At the r2SCAN+rVV10 level, the (11-22) surface of EuGe2-type CaSi2 [P-3m1] shows a work function of 3.50 eV. According to r2SCAN, HoInZn(11-24) surface [P6_3/mmc] has a work function of 3.77 eV. At the r2SCAN level, CoFeZr(103) surface [Imma] shows a work function of 3.87 eV. At the r2SCAN level, InTb5Zn4(110) surface [P4/mmm] shows a work function of 3.62 eV. According to r2SCAN, CaIr2Ta2(001) surface [I4/mmm] has a work function of 3.15 eV. At the r2SCAN+rVV10 level, OSc4Zr(10-1) surface [C2/c] shows a work function of 3.44 eV. At the r2SCAN level, Ag4Al3(110) surface [Immm] shows a work function of 4.53 eV. At the r2SCAN level, the (20-21) surface of Ta4SiC2 [P63/mmc] shows a work function of 3.97 eV.